Calculated properties

Calculations on rhombohedral HfTaC2 (No. 166) with r²SCAN+rVV10 yield a work of adhesion to Ni(111) by r2SCAN+rVV10 of 3.25 J/m², an energy of the interface with Ni(111) by r2SCAN+rVV10 of 1.30 J/m² and a wetting ratio with Ni(111) by r2SCAN+rVV10 of 0.66.
With r²SCAN+rVV10, we obtain for monoclinic Ti4Ta2C5 (No. 12) a work of adhesion to Ni(111) by r2SCAN+rVV10 of 3.46 J/m².